Simulation summary

Na3BaAs2 (space group Immm); r²SCAN+rVV10; energy of formation -0.78 eV/atom
monoclinic potassium lanthanum tin sulfide K2La2SnS6 (space group C2/m); r²SCAN+rVV10; energy of formation -1.67 eV/atom